DFT results

Compound, Symmetry, Theory, Result
strontium gold arsenide (Sr2Au3As), "Fmmm, orthorhombic", r2SCAN+rVV10, ratio of the second-greatest to the greatest of the three principal plasma energies 0.97; share of sunlight that a flat surface absorbs 51 %; transmittance of daylight through a film 10 nm thick 37 %; plasmonic quality −ε1/ε2 at 1550 nm 0.00; reflectance at 1550 nm 48 %; contrast of the reflectance between polarisations at 1550 nm 31 points
palladium selenide (Pd7Se4), "P21212, orthorhombic", r2SCAN+rVV10, ratio of the second-greatest to the greatest of the three principal plasma energies 0.81; share of sunlight that a flat surface absorbs 42 %; transmittance of daylight through a film 10 nm thick 30 %; plasmonic quality −ε1/ε2 at 633 nm 0.27; reflectance at 633 nm 56 %; contrast of the reflectance between polarisations at 633 nm 6 points